Computed values

| Compound | Symmetry | Functional | Vibrational Helmholtz energy A_vib at 50 K [meV atom⁻¹] | Vibrational Helmholtz energy A_vib at 100 K [meV atom⁻¹] | Vibrational Helmholtz energy A_vib at 200 K [meV atom⁻¹] | Vibrational Helmholtz energy A_vib at 298 K [meV atom⁻¹] | Vibrational Helmholtz energy A_vib at 600 K [meV atom⁻¹] | Vibrational Helmholtz energy A_vib at 1000 K [meV atom⁻¹] |
|---|---|---|---|---|---|---|---|---|
| Zn₄Te₃Se | P-43m, cubic | r2SCAN+rVV10 | 24 | 18 | -6 | -42 | -196 | -459 |
| LuOI | P4/nmm, tetragonal | r2SCAN+rVV10 | 40 | 35 | 15 | -16 | -149 | -383 |
| Li₂C₆H₄O₈S₂·2H₂O | P-1, triclinic | r2SCAN+rVV10 | 171 | 170 | 164 | 155 | 101 | -12 |
| Mg₃In₂F₈ | C2/m, monoclinic | r2SCAN+rVV10 | 50 | 47 | 33 | 11 | -97 | -298 |
| Sc₂(SeO₃)₂(SeO₄) | P2₁/c, monoclinic | r2SCAN meta-GGA | 72 | 70 | 59 | 42 | -47 | -219 |
| AgF₃ | Pnma, orthorhombic | r2SCAN meta-GGA | 44 | 41 | 26 | 2 | -112 | -323 |
| orthorhombic BaGeO₃ | - | r2SCAN meta-GGA | 61 | 58 | 44 | 22 | -82 | -275 |
| CuCoV₄O₁₂ | P1, triclinic | r2SCAN+U | 73 | 71 | 61 | 44 | -44 | -214 |
| alpha-KHF2 | I4/mcm | r2SCAN meta-GGA | 88 | 85 | 71 | 49 | -53 | -237 |
| Ba2NCl | R-3m | r2SCAN+rVV10 | 24 | 19 | -6 | -42 | -197 | -461 |
| ikunolite (Bi4S3) | R-3m | r2SCAN+rVV10 | 20 | 12 | -17 | -58 | -228 | -512 |
| monazite-(Nd) (NdPO₄) | - | r2SCAN meta-GGA | 87 | 86 | 77 | 63 | -15 | -170 |
| BaAg₂SnS₄ | I222, orthorhombic | r2SCAN meta-GGA | 28 | 21 | -4 | -40 | -192 | -454 |
| SrSe₂ | I4/mcm, tetragonal | r2SCAN+rVV10 | 22 | 17 | -8 | -45 | -201 | -468 |
| AlVO₄ | C2/m, monoclinic | r2SCAN meta-GGA | 85 | 84 | 79 | 68 | 1 | -140 |
| TiMnPtAl | F-43m, cubic | r2SCAN meta-GGA | 44 | 42 | 31 | 9 | -97 | -296 |
| SrGeOS₂ | P2₁2₁2₁, orthorhombic | r2SCAN meta-GGA | 47 | 44 | 27 | 1 | -117 | -331 |
| Sr₃Ga₃N₅ | P-1, triclinic | r2SCAN meta-GGA | 56 | 54 | 42 | 22 | -78 | -267 |
| Al₄As₂O₉ | Pbam, orthorhombic | r2SCAN meta-GGA | 84 | 84 | 78 | 67 | -1 | -143 |
| LiSbO₃ | Pnna, orthorhombic | r2SCAN meta-GGA | 74 | 73 | 66 | 53 | -23 | -178 |
| Cs₂NaAgF₆ | Fm-3m, cubic | r2SCAN meta-GGA | 35 | 31 | 12 | -17 | -148 | -381 |
| beta-LaS₂ | - | r2SCAN meta-GGA | 34 | 31 | 14 | -14 | -142 | -370 |
| GaAl₇N₈ | Cm, monoclinic | r2SCAN meta-GGA | 96 | 96 | 92 | 84 | 29 | -95 |
| CaIn₂Se₄ | Cccm, orthorhombic | r2SCAN+rVV10 | 23 | 17 | -8 | -45 | -201 | -467 |
| CdSnF₆ | R-3, rhombohedral | r2SCAN meta-GGA | 49 | 45 | 30 | 5 | -108 | -317 |
| BiInGa₂S₆ | C2/c, monoclinic | r2SCAN meta-GGA | 35 | 31 | 11 | -18 | -150 | -385 |
| EuAl₃(BO₃)₄ | C2, monoclinic | r2SCAN meta-GGA | 107 | 107 | 102 | 92 | 34 | -93 |
| alpha-NaAlO₂ | R-3m, rhombohedral | r2SCAN meta-GGA | 77 | 77 | 72 | 61 | -6 | -151 |
| GdY₁₅O₂₄ | C2, monoclinic | r2SCAN meta-GGA | 59 | 58 | 49 | 32 | -56 | -231 |
| RbNdS₂ | R-3m, rhombohedral | r2SCAN+rVV10 | 28 | 23 | 1 | -31 | -175 | -425 |
| MgCd₂ZnSe₄ | I-4, tetragonal | r2SCAN+rVV10 | 27 | 21 | -3 | -38 | -188 | -446 |
| C₁₀H₈CoN₆O₄S₂ | P-1, triclinic | r2SCAN+rVV10 | 173 | 171 | 165 | 154 | 97 | -19 |